Computed values

crystal	case	method	remark	result
isolated neutral Fe–Kr atom pair	lowest electronic state found, relative to the separated-atom limit	scalar-relativistic ωB97M-V	not checked against measurements	interaction potential at an internuclear distance of 1.2 Å 47.98 eV; interaction potential at an internuclear distance of 1.3 Å 31.76 eV; interaction potential at an internuclear distance of 1.4 Å 21.24 eV; interaction potential at an internuclear distance of 1.5 Å 14.33 eV; interaction potential at an internuclear distance of 1.6 Å 9.808 eV; interaction potential at an internuclear distance of 1.8 Å 4.760 eV
isolated neutral Si–Ta atom pair	lowest electronic state found, relative to the separated-atom limit	scalar-relativistic MP2	not checked against measurements	interaction potential at an internuclear distance of 0.25 Å 9588.6 eV; interaction potential at an internuclear distance of 0.3 Å 6085.2 eV; interaction potential at an internuclear distance of 0.5 Å 1457.0 eV; interaction potential at an internuclear distance of 0.6 Å 793.2 eV; interaction potential at an internuclear distance of 0.7 Å 465.5 eV; interaction potential at an internuclear distance of 0.8 Å 290.5 eV
isolated neutral Cl–Mn atom pair	lowest electronic state found, relative to the separated-atom limit	scalar-relativistic r2SCAN	not checked against measurements	interaction potential at an internuclear distance of 1.8 Å -2.156 eV; interaction potential at an internuclear distance of 2 Å -3.742 eV
isolated neutral N–Cd atom pair	lowest electronic state found, relative to the separated-atom limit	scalar-relativistic LDA	not checked against measurements	interaction potential at an internuclear distance of 0.45 Å 938.3 eV; interaction potential at an internuclear distance of 0.5 Å 695.1 eV; interaction potential at an internuclear distance of 0.6 Å 383.0 eV; interaction potential at an internuclear distance of 0.7 Å 217.3 eV; interaction potential at an internuclear distance of 0.8 Å 128.5 eV; interaction potential at an internuclear distance of 0.9 Å 78.57 eV
isolated neutral Sn–I atom pair	lowest electronic state found, relative to the separated-atom limit	scalar-relativistic ωB97M-V	not checked against measurements	interaction potential at an internuclear distance of 0.8 Å 763.0 eV; interaction potential at an internuclear distance of 0.9 Å 486.5 eV; interaction potential at an internuclear distance of 1 Å 309.6 eV; interaction potential at an internuclear distance of 1.1 Å 199.5 eV; interaction potential at an internuclear distance of 1.2 Å 131.1 eV; interaction potential at an internuclear distance of 1.3 Å 87.68 eV
isolated neutral B–Ni atom pair	lowest electronic state found, relative to the separated-atom limit	scalar-relativistic Hartree-Fock	not checked against measurements	interaction potential at an internuclear distance of 0.35 Å 789.6 eV; interaction potential at an internuclear distance of 0.4 Å 565.2 eV; interaction potential at an internuclear distance of 0.45 Å 413.7 eV; interaction potential at an internuclear distance of 0.5 Å 304.6 eV; interaction potential at an internuclear distance of 0.6 Å 166.4 eV; interaction potential at an internuclear distance of 0.7 Å 90.61 eV
isolated neutral Li–Cd atom pair	lowest electronic state found, relative to the separated-atom limit	scalar-relativistic LDA	not checked against measurements	interaction potential at an internuclear distance of 0.8 Å 74.64 eV; interaction potential at an internuclear distance of 0.9 Å 47.62 eV; interaction potential at an internuclear distance of 1 Å 30.90 eV; interaction potential at an internuclear distance of 1.1 Å 20.55 eV; interaction potential at an internuclear distance of 1.2 Å 14.02 eV; interaction potential at an internuclear distance of 1.3 Å 9.779 eV
an isolated pair of neutral Te and Hg atoms	lowest electronic state found, relative to the separate atoms	scalar-relativistic LDA	not checked against measurements	interaction potential at an internuclear distance of 0.4 Å 8882.8 eV; interaction potential at an internuclear distance of 0.45 Å 6216.0 eV; interaction potential at an internuclear distance of 0.5 Å 4506.6 eV; interaction potential at an internuclear distance of 0.6 Å 2531.7 eV; interaction potential at an internuclear distance of 0.7 Å 1466.8 eV; interaction potential at an internuclear distance of 0.8 Å 881.4 eV
isolated neutral Li–W atom pair	lowest electronic state found, relative to the separated-atom limit	scalar-relativistic LDA	not checked against measurements; lacks spin-orbit coupling, which matters here	interaction potential at an internuclear distance of 1.3 Å 6.932 eV; interaction potential at an internuclear distance of 1.4 Å 4.671 eV; interaction potential at an internuclear distance of 1.5 Å 3.304 eV; interaction potential at an internuclear distance of 1.6 Å 2.190 eV; interaction potential at an internuclear distance of 1.8 Å 0.129 eV; interaction potential at an internuclear distance of 2 Å -1.043 eV
isolated neutral Sc–Br atom pair	lowest electronic state found, relative to the separated-atom limit	scalar-relativistic PBE0	not checked against measurements	interaction potential at an internuclear distance of 1.2 Å 54.72 eV; interaction potential at an internuclear distance of 1.3 Å 36.55 eV; interaction potential at an internuclear distance of 1.4 Å 23.39 eV; interaction potential at an internuclear distance of 1.5 Å 14.37 eV; interaction potential at an internuclear distance of 1.6 Å 8.108 eV; interaction potential at an internuclear distance of 1.8 Å 0.818 eV
an isolated pair of neutral C and N atoms	lowest electronic state found, relative to the separate atoms	scalar-relativistic r2SCAN	not checked against measurements	interaction potential at an internuclear distance of 0.6 Å 67.63 eV; interaction potential at an internuclear distance of 0.7 Å 30.28 eV; interaction potential at an internuclear distance of 0.8 Å 9.931 eV; interaction potential at an internuclear distance of 0.9 Å -0.599 eV; interaction potential at an internuclear distance of 1 Å -5.590 eV
isolated neutral Ta–Ir atom pair	lowest electronic state found, relative to the separated-atom limit	scalar-relativistic Hartree-Fock	not checked against measurements	interaction potential at an internuclear distance of 0.45 Å 7423.1 eV; interaction potential at an internuclear distance of 0.5 Å 5218.0 eV; interaction potential at an internuclear distance of 0.6 Å 2630.1 eV; interaction potential at an internuclear distance of 0.7 Å 1425.6 eV; interaction potential at an internuclear distance of 0.8 Å 808.3 eV; interaction potential at an internuclear distance of 0.9 Å 470.8 eV
isolated neutral Fe–Ga atom pair	lowest electronic state found, relative to the separated-atom limit	scalar-relativistic ωB97M-V	not checked against measurements	interaction potential at an internuclear distance of 1.2 Å 37.76 eV; interaction potential at an internuclear distance of 1.3 Å 23.78 eV; interaction potential at an internuclear distance of 1.4 Å 15.06 eV; interaction potential at an internuclear distance of 1.5 Å 9.505 eV; interaction potential at an internuclear distance of 1.6 Å 5.805 eV; interaction potential at an internuclear distance of 1.8 Å 1.772 eV
isolated neutral Ti–La atom pair	lowest electronic state found, relative to the separated-atom limit	scalar-relativistic r2SCAN	not checked against measurements	interaction potential at an internuclear distance of 0.7 Å 619.4 eV; interaction potential at an internuclear distance of 0.8 Å 387.5 eV; interaction potential at an internuclear distance of 0.9 Å 250.2 eV
isolated neutral H–Ba atom pair	lowest electronic state found, relative to the separated-atom limit	scalar-relativistic CCSD(T)	not checked against measurements	interaction potential at an internuclear distance of 0.4 Å 257.8 eV; interaction potential at an internuclear distance of 0.45 Å 194.5 eV; interaction potential at an internuclear distance of 0.5 Å 150.5 eV; interaction potential at an internuclear distance of 0.6 Å 93.53 eV; interaction potential at an internuclear distance of 0.7 Å 59.00 eV; interaction potential at an internuclear distance of 0.8 Å 37.70 eV
isolated neutral Rh–Hg atom pair	lowest electronic state found, relative to the separated-atom limit	scalar-relativistic r2SCAN	not checked against measurements	interaction potential at an internuclear distance of 0.9 Å 454.5 eV; interaction potential at an internuclear distance of 1 Å 284.9 eV; interaction potential at an internuclear distance of 1.1 Å 183.6 eV; interaction potential at an internuclear distance of 1.2 Å 119.6 eV; interaction potential at an internuclear distance of 1.3 Å 78.33 eV; interaction potential at an internuclear distance of 1.4 Å 51.17 eV
an isolated pair of neutral Sn and Lu atoms	lowest electronic state found, relative to the separate atoms	scalar-relativistic LDA	not checked against measurements	interaction potential at an internuclear distance of 1.5 Å 31.77 eV; interaction potential at an internuclear distance of 1.6 Å 20.60 eV; interaction potential at an internuclear distance of 1.8 Å 8.053 eV; interaction potential at an internuclear distance of 2 Å 2.306 eV; interaction potential at an internuclear distance of 2.2 Å -0.770 eV; interaction potential at an internuclear distance of 2.4 Å -2.190 eV
isolated neutral Fe–Se atom pair	lowest electronic state found, relative to the separated-atom limit	scalar-relativistic Hartree-Fock	not checked against measurements	interaction potential at an internuclear distance of 2 Å 0.119 eV
isolated neutral Y–Xe atom pair	lowest electronic state found, relative to the separated-atom limit	scalar-relativistic Hartree-Fock	not checked against measurements	interaction potential at an internuclear distance of 3.75 Å 0.235 eV
isolated neutral Sc–Ni atom pair	lowest electronic state found, relative to the separated-atom limit	scalar-relativistic PBE0	not checked against measurements	interaction potential at an internuclear distance of 0.5 Å 1069.9 eV; interaction potential at an internuclear distance of 0.6 Å 545.9 eV; interaction potential at an internuclear distance of 0.7 Å 294.3 eV; interaction potential at an internuclear distance of 0.8 Å 168.3 eV; interaction potential at an internuclear distance of 0.9 Å 100.1 eV; interaction potential at an internuclear distance of 1 Å 59.90 eV
an isolated pair of neutral F and Mg atoms	lowest electronic state found, relative to the separate atoms	scalar-relativistic ωB97M-V	not checked against measurements	interaction potential at an internuclear distance of 0.4 Å 540.9 eV; interaction potential at an internuclear distance of 0.45 Å 388.6 eV; interaction potential at an internuclear distance of 0.5 Å 286.0 eV; interaction potential at an internuclear distance of 0.6 Å 166.5 eV; interaction potential at an internuclear distance of 0.7 Å 106.8 eV; interaction potential at an internuclear distance of 0.8 Å 73.14 eV
isolated neutral He–Xe atom pair	lowest electronic state found, relative to the separated-atom limit	scalar-relativistic ωB97M-V	the same calculation in r2SCAN missed its lab check on noble gases' repulsion below 80 eV	interaction potential at an internuclear distance of 0.35 Å 659.8 eV; interaction potential at an internuclear distance of 0.4 Å 479.7 eV; interaction potential at an internuclear distance of 0.45 Å 360.9 eV; interaction potential at an internuclear distance of 0.5 Å 278.3 eV; interaction potential at an internuclear distance of 0.6 Å 171.1 eV; interaction potential at an internuclear distance of 0.7 Å 107.9 eV
pair of neutral Xe atoms in vacuum	lowest electronic state found, relative to the separated-atom limit	scalar-relativistic LDA	the same calculation in r2SCAN missed its lab check on noble gases' repulsion below 80 eV	interaction potential at an internuclear distance of 1.4 Å 90.30 eV; interaction potential at an internuclear distance of 1.5 Å 66.51 eV; interaction potential at an internuclear distance of 1.6 Å 49.50 eV; interaction potential at an internuclear distance of 1.8 Å 28.35 eV; interaction potential at an internuclear distance of 2 Å 16.15 eV; interaction potential at an internuclear distance of 2.2 Å 9.113 eV
isolated neutral B–Ti atom pair	lowest electronic state found, relative to the separated-atom limit	scalar-relativistic Hartree-Fock	not checked against measurements	interaction potential at an internuclear distance of 0.1 Å 8170.3 eV; interaction potential at an internuclear distance of 0.125 Å 5748.3 eV; interaction potential at an internuclear distance of 0.15 Å 4252.6 eV; interaction potential at an internuclear distance of 0.2 Å 2530.6 eV; interaction potential at an internuclear distance of 0.25 Å 1599.0 eV; interaction potential at an internuclear distance of 0.3 Å 1057.0 eV
isolated neutral H–Pt atom pair	lowest electronic state found, relative to the separated-atom limit	scalar-relativistic LDA	not checked against measurements; lacks spin-orbit coupling, which matters here	interaction potential at an internuclear distance of 0.45 Å 180.1 eV; interaction potential at an internuclear distance of 0.5 Å 130.6 eV; interaction potential at an internuclear distance of 0.6 Å 70.24 eV; interaction potential at an internuclear distance of 0.7 Å 38.14 eV; interaction potential at an internuclear distance of 0.8 Å 20.15 eV; interaction potential at an internuclear distance of 0.9 Å 9.681 eV
isolated neutral F–Cd atom pair	lowest electronic state found, relative to the separated-atom limit	scalar-relativistic CCSD(T)	not checked against measurements	interaction potential at an internuclear distance of 0.2 Å 8077.2 eV; interaction potential at an internuclear distance of 0.25 Å 4979.1 eV; interaction potential at an internuclear distance of 0.3 Å 3254.2 eV; interaction potential at an internuclear distance of 0.35 Å 2246.7 eV; interaction potential at an internuclear distance of 0.4 Å 1616.8 eV; interaction potential at an internuclear distance of 0.45 Å 1181.9 eV
isolated neutral V–Xe atom pair	lowest electronic state found, relative to the separated-atom limit	scalar-relativistic PBE0	not checked against measurements	interaction potential at an internuclear distance of 0.7 Å 648.0 eV; interaction potential at an internuclear distance of 0.8 Å 411.1 eV; interaction potential at an internuclear distance of 0.9 Å 272.3 eV; interaction potential at an internuclear distance of 1 Å 182.0 eV; interaction potential at an internuclear distance of 1.1 Å 121.2 eV; interaction potential at an internuclear distance of 1.2 Å 81.89 eV
an isolated pair of neutral H and Zn atoms	lowest electronic state found, relative to the separate atoms	scalar-relativistic PBE0	not checked against measurements	interaction potential at an internuclear distance of 0.6 Å 36.31 eV; interaction potential at an internuclear distance of 0.7 Å 21.55 eV; interaction potential at an internuclear distance of 0.8 Å 12.79 eV; interaction potential at an internuclear distance of 0.9 Å 7.352 eV; interaction potential at an internuclear distance of 1 Å 3.925 eV; interaction potential at an internuclear distance of 1.1 Å 1.776 eV
isolated neutral Si–Hg atom pair	lowest electronic state found, relative to the separated-atom limit	scalar-relativistic ωB97M-V	not checked against measurements	interaction potential at an internuclear distance of 1.2 Å 54.62 eV; interaction potential at an internuclear distance of 1.3 Å 35.51 eV; interaction potential at an internuclear distance of 1.4 Å 23.16 eV; interaction potential at an internuclear distance of 1.5 Å 15.02 eV; interaction potential at an internuclear distance of 1.6 Å 9.608 eV; interaction potential at an internuclear distance of 1.8 Å 3.574 eV
isolated neutral Sb–Os atom pair	lowest electronic state found, relative to the separated-atom limit	scalar-relativistic LDA	not checked against measurements; lacks spin-orbit coupling, which matters here	interaction potential at an internuclear distance of 1.1 Å 190.9 eV; interaction potential at an internuclear distance of 1.2 Å 122.6 eV; interaction potential at an internuclear distance of 1.3 Å 78.69 eV; interaction potential at an internuclear distance of 1.4 Å 49.54 eV; interaction potential at an internuclear distance of 1.5 Å 30.71 eV; interaction potential at an internuclear distance of 1.6 Å 17.87 eV
pair of neutral V atoms in vacuum	lowest electronic state found, relative to the separated-atom limit	scalar-relativistic ωB97M-V	not checked against measurements	interaction potential at an internuclear distance of 0.5 Å 999.7 eV; interaction potential at an internuclear distance of 0.6 Å 526.4 eV; interaction potential at an internuclear distance of 0.7 Å 280.6 eV; interaction potential at an internuclear distance of 0.8 Å 155.8 eV; interaction potential at an internuclear distance of 0.9 Å 88.73 eV; interaction potential at an internuclear distance of 1 Å 51.06 eV
isolated neutral W–Pb atom pair	lowest electronic state found, relative to the separated-atom limit	scalar-relativistic CCSD(T)	not checked against measurements; lacks spin-orbit coupling, which matters here; less sure, as one determinant describes the pair poorly	interaction potential at an internuclear distance of 2 Å 3.306 eV